Simulation summary

PdNi2 (P-3m1)
functional: WC
total magnetic moment per atom: 0.6 μ_B/atom

PbRuO3 (P21/m), at 8 GPa
functional: r2SCAN+D3(BJ)
remark: doubtful: the gap is so narrow that the bands may be inverted
harmonic mean of the directional hole effective masses: 0.419 m_e

HfPtCuIn (F-43m)
functional: RPA@r2SCAN
enthalpy of formation: -0.6 eV/atom

LaYSn2Sb2O12 (P31m), under biaxial strain of +1.5% in the (0001) plane
functional: HSE06
theoretical minimum direct band gap: 3.493 eV

MgPt6Ga (P4/mmm)
functional: HSE06
minimum optical phonon frequency ω_min at the Γ point (imaginary modes negative): 72.97 1/cm

Cd3PbS3Se (P4/mmm)
functional: PET-OMat-S (machine-learned potential)
minimum optical phonon frequency ω_min at the Γ point (imaginary modes negative): -33.35 1/cm

HfFe5 (F-43m), under biaxial strain of +1% in the (001) plane
functional: LDA
V/N: 12 Å3/atom

Al2BN2P (P3m1)
functional: BLYP
theoretical E_gap: 0.0 eV